Compound  Case  Functional  Remark  Result
amorphous indium-zinc oxide (1:2 In:Zn)  O atom (neighbours Zn at 1.88 Å (which has 3 O), In at 2.16 Å (5 O), In at 2.23 Å (6 O), In at 2.51 Å (6 O); 2.62 Å from the defect) at an O vacancy (charge +2; the missing O was bonded to 2 In and 2 Zn; nearest metals In at 2.2 Å, Zn at 2.3 Å, Zn at 2.4 Å, In at 2.6 Å and Zn at 3.4 Å)  LAK ΔSCF on r2SCAN geometries  not checked against measurements; a learned potential made the glass; includes a lasting rearrangement of the glass; without the cell's charged background, about 0.2 eV higher per unit of positive charge  O 1s XPS binding energy shift vs. the mean over O atoms in the defect-free film 0.35 eV
amorphous SiO2 with 4.1 OH/nm²  reaction O-H* + HfCl4 → O-HfCl3* + HCl at a full inhibitor layer of butyltrihydroxysilane (bound by Si(nBu)(OH)3 + H* → SiC4H11O2* + H2O; 2.8 per nm²), A = 1.45 nm², P = 10 Pa  transition-state theory on rev-vdW-DF2//r2SCAN+rVV10  not checked against measurements; one patch of a glass that a learned potential made; the slab has a lower form; with estimated vibrations  common logarithm of the net per-site reaction rate in s⁻¹ at 150 °C, competition from other reactions ignored -2.2; common logarithm of the net per-site reaction rate in s⁻¹ at 250 °C, competition from other reactions ignored 0.2; common logarithm of the net per-site reaction rate in s⁻¹ at 350 °C, competition from other reactions ignored 0.1
the reaction Mo((CH3)3CN)2(N(CH3)2)2* → Mo((CH3)3CN)2(CH3NCH2)(N(CH3)2)* + H* on Mo(110) precovered with 2.3 (CH3)3CN per nm²  1.75 nm² cell  harmonic transition-state theory on optB88-vdW//rev-vdW-DF2  the same calculation in rev-vdW-DF2 missed its lab check on clean surfaces' barriers; may be too fast, as any rise to the separated fragments isn't counted  log10(k_f/s⁻¹) at 200 °C 8.8; log10(k_f/s⁻¹) at 300 °C 9.4; log10(k_f/s⁻¹) at 400 °C 9.8; log10 of the reactive sticking coefficient at 300 °C, neglecting site blocking by the layer -0.2
Pbcn GeO2 (001) slab model (α-PbO2 prototype, 8 cation layers, no substrate)  4.3 x 5.3 x 4.8 Å reference cell for hkl, uncovered surfaces  r2SCAN+rVV10  not checked against measurements  mean cation–O bond length for 2-coordinate O at the surface 1.80 Å; average q_Bader of surface O bound to 2 cations -1.21 e